{"formula": "elementary step cyclo[CH2CH2CH2CH2CHCH]* → cyclo[CH2CH2CH2CHCHCH]* + H* on the Ir(111) surface", "xc": "optB88-vdW//rev-vdW-DF2", "remark": "the same calculation in rev-vdW-DF2 missed its lab check", "reaction barrier measured from the adsorbed reactant [eV]": 0.39, "transition-state energy referenced to the vapour-phase reactant [eV]": -0.89}
{"formula": "LaCoGe3", "sg": "I4mm", "case": "r2SCAN structure", "xc": "r²SCAN + spin-orbit coupling + Boltzmann transport with a constant mean free path", "remark": "not checked against measurements", "orbital magnetoresistance with the field perpendicular to the current (three-axis average, field × mean free path = 100 T nm) [%]": 0.78, "orbital magnetoresistance with the field perpendicular to the current (three-axis average, field × mean free path = 1000 T nm) [%]": 30, "orbital magnetoresistance with field parallel to current (average of three axes, B times mean free path = 100 T nm) [%]": 0.31, "orbital magnetoresistance with field parallel to current (average of three axes, B times mean free path = 1000 T nm) [%]": 9.9}
{"formula": "bare W(110)", "case": "reaction [I]* + Hf(NMe2)4 → NMe2* + [I]Hf(NMe2)3 (Hf(NMe2)4 = tetrakis(dimethylamido)hafnium) at a full inhibitor layer of iodoethane (bound by EtI → C2H4* + I* + ½ H2; 2.7 per nm²), less one molecule per cell,, 1.48 nm² cell, gas at 10 Pa", "xc": "transition-state theory on optB88-vdW//r²SCAN+rVV10", "remark": "not checked against measurements; from a constrained structure, not a true saddle; the reference layer relaxed to a lower form; with estimated vibrations", "log10(r_net / s⁻¹) per site at 150 °C, competing reactions neglected": -4.8, "log10(r_net / s⁻¹) per site at 250 °C, competing reactions neglected": -5.2, "log10(r_net / s⁻¹) per site at 350 °C, competing reactions neglected": -5.4}
{"formula": "amorphous SiO2 with 4.1 OH/nm²", "case": "band of the C-H stretch of CH bonded to two C and Hf (5 modes per cell) at the reacting site after the step O-H* + O-Hf(C5H5)(NMe2)2* → (O)2Hf(C5H5)(NMe2)* + HNMe2 (earlier: HfCp(NMe2)3 binds at O-H and loses NMe2 as HNMe2), lateral cell size 1.5 nm²", "xc": "rev-vdW-DF2", "remark": "such values missed their lab check in r2SCAN+rVV10; one small patch, and a learned potential made the glass; the product may have lower forms", "harmonic freq. (intensity-weighted avg.) [cm⁻¹]": 3141}
{"formula": "H_i near the a-Al2O3/a-InGa3Zn2O8 interface", "case": "on the a-Al2O3 side, 5.7 Å from interface 2, bonds: 1 O at charge +1, 2 Al at charge -1", "xc": "TASK", "remark": "one site in one model; one charge is only metastable; its depth differs with its charge; the same calculation in HSE06 missed its lab check", "thermodynamic transition level ε(+1/-1) relative to the valence band maximum of amorphous InGa3Zn2O8 [eV]": 3.08}
{"formula": "diffusion of subsurface H toward the Ru(10-10) surface", "case": "H areal density 1.4 nm⁻², from the energetically preferred site 2.15–4.3 Å below the surface to that in the top 2.15 Å", "xc": "BEEF-vdW on rescaled rev-vdW-DF2 geometries", "overall ΔE‡ (no ZPE correction) [eV]": 0.68}
{"formula": "freestanding (001)-oriented HfO2 thin film 6 cation layers thick, cut from the ferroelectric orthorhombic Pca2_1 phase", "case": "polar along c, added Cl⁻/H⁺ ion pairs at 1 per 26 Å² cell, anion on the positive face and cation on the negative", "xc": "HSE06 on r²SCAN+rVV10 geometries", "remark": "not checked against measurements", "E_surf (mean of both faces, relative to the crystal and free HCl at 0 K) [J m⁻²]": 1.17, "E_rel w.r.t. monoclinic P21/c bulk and HCl(g) at 0 K [meV per cation]": 391.5, "parent bulk phase energy with the monoclinic (P21/c) bulk set to zero [meV per cation]": 72.4}
{"formula": "SiC", "sg": "P63mc, #186", "case": "polytype 4H, balanced biaxial tensile strain parallel to (10-10), thickness free to relax", "xc": "DFT-r2SCAN", "bond distance r_Si–C (bond with the largest elongation, ε_biaxial = 10%) [Å]": 2.091, "bond distance r_Si–C (bond with the largest elongation, ε_biaxial = 12%) [Å]": 2.141, "bond distance r_Si–C (bond with the largest elongation, ε_biaxial = 14%) [Å]": 2.192}
{"formula": "reactant complex of the gas-phase reaction Hf(N(CH3)2)3Cp + cyclo[NHSiH2NHSiH2] → Hf(cyclo[NSiH2NHSiH2])(N(CH3)2)2Cp + HN(CH3)2", "case": "singlet; second reactant: a molecular model of a silazane ring of two Si; surface modeled: silicon nitride", "xc": "ωB97X-D3(BJ)", "r_Hf–N (bond cleaved in the reaction) [Å]": 2.08, "MBO of the Hf–N bond that breaks in the reaction": 1.05, "r_H–N (bond cleaved in the reaction) [Å]": 1.01, "MBO of the H–N bond that breaks in the reaction": 0.87, "separation of the hafnium and nitrogen atoms between which the reaction forms a bond [Å]": 2.35, "Mayer bond order of the Hf–N bond formed in the reaction": 0.48}
{"formula": "CH3Cl* → CH3* + Cl* on Ni(111)", "xc": "harmonic transition-state theory on rev-vdW-DF2", "remark": "this method missed its lab check on barriers", "log10 of the rate constant of the forward reaction in s⁻¹ at 200 °C": 8.1, "log10 of the rate constant of the forward reaction in s⁻¹ at 300 °C": 9.1, "log10 of the rate constant of the forward reaction in s⁻¹ at 400 °C": 9.8, "common logarithm of the rate constant of the back reaction in s⁻¹ per site, at 300 °C and unit coverages": -3.1, "log10 of the reaction probability per incident gas molecule at 300 °C": -2.0}
{"formula": "NbSi2/O/NbSi2 stack ((0001)-oriented C40 leads, 6.7 O atoms/nm²)", "case": "bottom-up layer sequence, 0° between close-packed rows", "xc": "r²SCAN + Landauer transport", "remark": "this method missed its lab check on sharp joins of pure metals; an idealized interface; may not be converged; it has moments that may be an artifact", "specific resistance [fΩ m²]": 7.25, "1 − T̄ (T̄ = mean electron transmission probability) [%]": 71.5, "Landauer conductance per unit area [×10¹⁵ S/m²]": 0.09856}
{"formula": "near-interface dangling-bond defect on a C atom bonded to three Si atoms, in SiO2 on the polar (0001)/(000-1) surfaces of 4H-SiC", "case": "0.8 Å into the 4H-SiC from interface 2, the C face, (000-1), of 4H-SiC against SiO2, total charge 0, reaction: C• + NH3 → C-NH2 + H", "xc": "HISS + transition-state theory with a kT/h prefactor", "remark": "one path at one site in one model; not checked against measurements", "log₁₀ of the forward reaction rate (s⁻¹) including zero-point energy at 125 °C": -30.3, "log₁₀ of the forward reaction rate (s⁻¹) including zero-point energy at 400 °C": -12.4, "log10 of the ZPE-corrected reverse rate constant in s⁻¹ at 125 °C": -3.7, "log10 of the ZPE-corrected reverse rate constant in s⁻¹ at 400 °C": 3.3}
{"formula": "pristine monoclinic ZrO2(-111)", "case": "Cl atom (bonded to 2 Zr of the surface) of reacted SiH2Cl2 (split into ClH2Si (on O and Zr) and Cl (on Zr)), adsorbate coverage of 0.75 per nm²", "xc": "r²SCAN ΔSCF on r²SCAN+rVV10 geometries", "remark": "its lab check passed, but had no case like this; other products may be lower", "binding energy Eb of the chlorine 2p3/2 level with respect to the vacuum level of the surface without adsorbates (calibrated to one measured line) [eV]": 203.30}
{"formula": "HI adsorbed on the clean NiSi(010) surface, indexed in the Pnma setting with b shortest", "case": "molecular adsorption, coverage 0.89 nm⁻²", "xc": "r²SCAN+rVV10", "remark": "not checked against measurements; the thin slab distorts; at best metastable, as a reacted form is lower in r2SCAN+rVV10", "binding energy to the surface (negative if bound) [eV]": -0.62}
{"formula": "Al", "sg": "Fm-3m, #225", "case": "Si randomly substituted for Al, concentration of 12.0 per 100 host sites", "xc": "DFT-PBEsol", "typical Si–Si nearest-neighbor distance [Å]": 2.91, "typical separation of Si from its nearest Al neighbour [Å]": 2.77, "typical Al–Al nearest-neighbor distance [Å]": 2.80}
{"formula": "substitutional F on the O site in amorphous Ga-Zn-O (Ga:Zn = 5:1)", "case": "O site, first shell in the undefected cell: 2 Ga at 1.90, 1.92 Å + 2 Zn at 2.01, 2.12 Å", "xc": "DFT-HSE06", "remark": "a learned potential made the glass; not checked against measurements; one site in one model", "O vacancy filling energy relative to ½F2 (q = 0 empty, q = +1 filled, EF at the CBM, negative if exothermic) [eV]": -3.75, "O vacancy filling energy relative to ½F2 (q = +2 empty, q = +1 filled, EF at the CBM, negative if exothermic) [eV]": -5.45}
{"formula": "Si(001)-(2×1)-Cl surface", "case": "reaction SiH4(g) + Cl* → SiH3* + HCl(g) (exchange with a surface group; the two bonds swap partners) at a surface Si atom, 2.36 nm² slab cell", "xc": "RPBE//r²SCAN+rVV10", "remark": "not checked against measurements; includes a rearrangement after desorption; other bonds change too", "desorption energy of the gaseous product [eV]": -0.89}
{"formula": "amorphous indium zinc oxide with an atomic In:Zn ratio of 1:5", "case": "O atom (neighbours Zn at 1.96 Å (which has 4 O), Zn at 1.97 Å (4 O), Zn at 2.08 Å (4 O), Zn at 2.18 Å (3 O); 2.72 Å from the defect) at an O vacancy (charge 0; the missing O was bonded to 4 Zn; nearest metals Zn at 1.4 Å, Zn at 1.7 Å, Zn at 2.1 Å, Zn at 2.5 Å and Zn at 3.6 Å)", "xc": "r²SCAN ΔSCF", "remark": "not checked against measurements; a learned potential made the glass", "core-electron binding energy shift ΔCEBE of O 1s from the O mean in the defect-free film [eV]": -0.07}
{"formula": "N2 adsorbed on Si0.5Ge0.5(100) terminated by OH at every dimer Si and H at every dimer Ge, on alternating sides of the row", "case": "molecular adsorption, coverage 0.82 nm⁻²", "xc": "r²SCAN+rVV10", "remark": "not checked against measurements; one random arrangement of the alloy", "binding energy to the surface (negative if bound) [eV]": -0.15}
{"formula": "gas-phase electron-impact dissociative ionization e + WSF4 → WSF3⁺ + F + 2e", "xc": "CCSD(T)//ωB97X-D3(BJ)", "remark": "not checked against measurements", "Eth (thermochemical, 0 K) [eV]": 13.36}
{"formula": "polar orthorhombic (Pca21) ZrO2 with Sb on 12.5% of the cation sites and compensating vacancies on 3.12% of the O sites", "case": "stress-free, one quasi-random Zr28Sb4O62 cell, uniform polarization reversal through the tetragonal structure", "xc": "DFT-PBEsol", "remark": "the same calculation in r2SCAN+rVV10 missed its lab check; probably an upper bound; real films switch at far lower fields", "intrinsic coercive field from max. dE/dP along the path, forward switching [MV/cm]": 10.8, "ideal coercive field from the steepest point of the switching energy profile, backward [MV/cm]": 4.4}
{"formula": "KCu4S3", "sg": "P4/mmm, #123", "case": "r2SCAN-optimized geometry", "xc": "LAK + Boltzmann transport with a constant mean free path", "remark": "not checked against measurements", "orbital magnetoresistance with the field perpendicular to the current (three-axis average, field × mean free path = 100 T nm) [%]": 0.71, "orbital magnetoresistance with the field perpendicular to the current (three-axis average, field × mean free path = 1000 T nm) [%]": 27, "orbital magnetoresistance with field parallel to current (average of three axes, B times mean free path = 100 T nm) [%]": 0.18, "orbital magnetoresistance with field parallel to current (average of three axes, B times mean free path = 1000 T nm) [%]": 2.6}
{"formula": "Ge-I", "case": "O(Ge), at the measured lattice, charge -2, atom: Ge with 1 O at 1.83 Å and 3 Ge at 2.44 to 2.56 Å, 1.8 Å from the defect", "xc": "PBEsol ΔSCF on r²SCAN geometries", "remark": "such values missed their lab check; one k-point can split like atoms by about 0.3 eV; it made Ge-O's shifts about four times too small", "Ge 2p core-level shift relative to the perfect crystal [eV]": 0.07}
{"formula": "amorphous Al2O3 with 7.2 OH/nm²", "case": "Mo(CO)6 adsorbed on a full inhibitor layer of hexafluoroacetylacetone (enol) (bound by Hhfac + OH* → C5HO2F6* + H2O; 2.7 per nm²), lateral cell area: 1.11 nm²", "xc": "HSE06-D3(BJ)//r²SCAN+rVV10", "remark": "not checked against measurements; one patch of a glass that a learned potential made; the slab has a lower form", "molecular adsorption energy (negative if bound) [eV]": -0.44}
{"formula": "reaction Rh(MeCp)* → Rh(cyclo[C(CH2)CHCHCHCH])* + H* on Rh(111)", "xc": "r²SCAN+rVV10//rev-vdW-DF2", "remark": "the same calculation in rev-vdW-DF2 missed its lab check; the slab's lower magnetic state isn't used", "reaction barrier measured from the adsorbed reactant [eV]": 0.81}
{"formula": "the gas-phase dissociative electron attachment e⁻ + BMe → B + CH3⁻", "xc": "CCSD(T)//ωB97X-D3(BJ)", "remark": "not checked against measurements", "Eth (thermochemical, 0 K) [eV]": 3.83}
{"formula": "wurtzite GaN", "sg": "P63mc", "case": "interstitial Rh, net spin 0 μB at charge +3 and 1 μB at charge +2", "xc": "DFT-HSE06", "remark": "such values missed their lab check", "reorganisation energy λ for q = +3, starting at the q = +2 equilibrium geometry [eV]": 0.82, "Huang–Rhys factor on the q = +3 potential energy surface, starting from the q = +2 structure": 20, "1D effective phonon energy ħΩ, charge +3, +3/+2 CCD [meV]": 36, "reorganisation energy λ for q = +2, starting at the q = +3 equilibrium geometry [eV]": 0.83, "Huang–Rhys factor on the q = +2 potential energy surface, starting from the q = +3 structure": 21, "1D effective phonon energy ħΩ, charge +2, +3/+2 CCD [meV]": 35}
{"formula": "C6H6 adlayer on the Mo/N-terminated β-Mo2N(001) surface", "case": "simulation cell of 1.08 nm² in the surface plane", "xc": "optB88-vdW//rev-vdW-DF2", "remark": "not checked against measurements; at best metastable in rev-vdW-DF2; a forced packing, past saturation", "average E_ads at 3.7 adsorbates/nm², negative for exothermic adsorption [eV]": -0.64}
{"formula": "dipolar dissociation (DD) channel e⁻ + BeCl2 → Cl⁻ + [BeCl]⁺ + e⁻ (gas phase)", "xc": "ωB97M-V//ωB97X-D3(BJ)", "remark": "not checked against measurements", "Eth (thermochemical, 0 K) [eV]": 10.58}
{"formula": "B interstitial at the coincidence-site-lattice interface between Al3Sc(111) and Ta-terminated TaN(0001) with the WC structure", "case": "areal solute density 1/0.87 nm⁻², commensurate 1:4 surface cells, θ = 0°, ε(TaN) = -1.6%, -1.6%", "xc": "DFT-PBEsol", "remark": "the same calculation in r2SCAN missed its lab check; an idealized interface, with no sites tried inside the TaN; the conductor would break within itself first", "solute-induced change in the work of separation per solute atom in the Rice-Wang model, solute on the Al3Sc side after fracture (negative = embrittling) [eV]": 0.04}
{"formula": "C-doped Nb(110) (one substitutional dopant, site 2.2 Å below the surface)", "case": "C displaced from the lattice site after relaxation", "xc": "RPBE on rescaled rev-vdW-DF2 geometries", "remark": "the same calculation in rev-vdW-DF2 missed its lab check on pure metals; metastable, as a structure with a displaced host atom lies over 1 eV lower", "C-on-Nb formation energy E_form (chemical potentials: gas-phase CH4 − 2 H2 for C, elemental solid for Nb) [eV]": 3.21, "segregation energy E_seg with respect to the same type of site at a depth of 4.6 Å (negative if this site is favoured) [eV]": 0.00}
{"formula": "wurtzite AlN with Sr on 25% of the cation sites and Ti on 25% of the cation sites", "case": "stress-free, one quasi-random Al24Sr12Ti12N48 cell, single domain", "xc": "DFT (LDA)", "remark": "not checked against measurements", "second-order elastic constant C11 [GPa]": 223, "second-order elastic constant C12 [GPa]": 126, "second-order elastic constant C13 [GPa]": 100, "second-order elastic constant C33 [GPa]": 180, "second-order elastic constant C44 [GPa]": 67}